DFT results

rigid-ion Morse (force field) predicts that ordered Sn0.5Ge0.5O2 [Cmmm] (+3% uniaxial strain along [100]) has an energy difference ΔE with respect to the unstrained lattice of 10.48 meV per atom and an applied uniaxial stress (σ > 0 for tension) of 10.27 GPa.
GFN1-xTB (tight binding) predicts that zinc-blende GeC [F-43m] (+1.2% uniaxial strain along [111]) has an energy difference ΔE with respect to the unstrained lattice of 1.714 meV per atom and an applied uniaxial stress (σ > 0 for tension) of 3.664 GPa.